[DFT (r2SCAN)] Ni at the Σ5 (310)[001] symmetric tilt grain boundary in bcc Mo, 1.27 solutes per nm² of boundary (remark: this method missed its lab check): segregation energy from its most stable site in bulk Mo (negative if bound) (most stable site) = -0.75 eV